Computed values

I4/mmm In(001) on Pmc21 InGaN2(010) [wurtzite (10-10)] by r2SCAN+rVV10 with HSE06 band edges (remark: this method failed a lab check: a barrier's change between two metals on one substrate) → n-type barrier height 0.0565 eV, p-type barrier height 1.54 eV
TiRh4Al in P4/mmm, tetragonal by r²SCAN → enthalpy of formation -0.79 eV per atom